| Compound | Symmetry | Case | Theory | Approximate W share of the projected DOS at the Fermi level [%] | Approximate I share of the projected DOS at the Fermi level [%] |
|---|---|---|---|---|---|
| W | Im-3m | randomly placed I atoms on W sites, 6.0 per 100 lattice sites | r2SCAN on PBEsol geometries | 97 | 3 |